Simulation summary

formula; symmetry; system; experiment; theory; remark; E_form [eV per atom]
Mg2ZnAl2; P2/m; -; -; DFT-HSE06; doubtful; 0.0
Ir₃NiAu; P2/c, no. 13; 2 + 2 superlattice; -; PET-OMat-S (machine-learned potential); -; 0.2
AgInSe2; R3m; -; AgInSe2 (I-42d): formation enthalpy = -241.8 kJ/mol; MACE-MPA-0 (machine-learned potential); -; -0.4
CaHgGe; P6₃/mmc, no. 194; -; -; MS2; doubtful: it includes the strain energy of another functional's geometry; -0.5
MoWPt4Co2; C2/m; 2 + 2 superlattice; -; DFT-PBEsol; -; -0.2
Ti2HfTaC2N2; C2/m; 2 + 2 superlattice; -; DFT-PBEsol; -; -1.3
ZrTa₃AlSn; Amm2, no. 38; 2 + 2 superlattice; -; DFT-PBEsol; -; 0.0
Co₂Ag; I4/mmm, no. 139; -; -; SevenNet-0 (machine-learned potential); doubtful: it relaxed to a cell whose proportions differ from the given one's by over 8%; 0.2
LaLuO3; P2/c; 2 + 2 superlattice; -; DFT-r2SCAN; -; -3.7
Cu₆InSn; P4/nmm, no. 129; 2 + 2 superlattice; -; DFT-PBEsol; -; 0.0
In₃Ga₃As₂Sb₄; C222, no. 21; 1 + 1 superlattice; -; SOGGA; doubtful: it includes the strain energy of another functional's geometry; 0.0
ordered BaMg₂Zn₀.₅Cd₀.₅Au; P4mm, no. 99; 2 + 2 superlattice; -; DFT-HSE06; -; -0.4
LaRhPdBiAs; P4/nmm, no. 129; -; -; vdW-DF-C09; doubtful: it includes the strain energy of another functional's geometry; -0.8
ZrCuSiAs-type LaZnAsO; P4/nmm, no. 129; -; -; DFT-r2SCAN; -; -2.1
PdNi₂; P3̄m1, no. 164; -; -; AM05; doubtful: it includes the strain energy of another functional's geometry; 0.1
Ta4Nb2Mo3W3; R-3m; 1 + 1 superlattice; -; PET-OMAD-S (machine-learned potential); -; 0.1
zirconium germanate; I4₁/amd, no. 141; -; -; DFT-HSE06; -; -2.7
Sc2Pt2Pd2ZnCd; P-4m2; 1 + 1 superlattice; -; DFT (LDA); doubtful: it includes the strain energy of another functional's geometry; -0.9
Ag₃Au₃Sn₂; Pmm2, no. 25; 1 + 1 superlattice; -; rev-vdW-DF2; doubtful: it includes the strain energy of another functional's geometry; 0.0
Ta₂Pd₅Ir₅; P2/m, no. 10; 1 + 1 superlattice; -; DFT-r2SCAN; -; -0.3
ordered Zr₂Se₀.₅S₀.₅; C2/m, no. 12; -; -; SevenNet-0 (machine-learned potential); -; -1.0
Hf4Os2Al3In3; P-3m1; 2 + 2 superlattice; -; DFT-PBEsol; -; -0.2
ordered TiNiSi₀.₅Ge₀.₅; P2₁/m, no. 11; 2 + 2 superlattice; -; DFT-r2SCAN; -; -0.8
LaRuIrAsSi; P4mm, no. 99; 2 + 2 superlattice; -; DFT-HSE06; doubtful: it includes the strain energy of another functional's geometry; -1.1